Computed values

rev-vdW-DF2 run on PF3* on Ir(111), 1.03 nm² cell finished: work function at a coverage of 1.0 per nm² = 5.66 eV, average QTAIM (Bader) charge per adsorbate at 1.0 nm⁻² = 0.16 e, work function at a coverage of 1.9 per nm² = 5.60 eV, average QTAIM (Bader) charge per adsorbate at 1.9 nm⁻² = 0.15 e, work function at a coverage of 2.9 per nm² = 5.55 eV, average QTAIM (Bader) charge per adsorbate at 2.9 nm⁻² = 0.15 e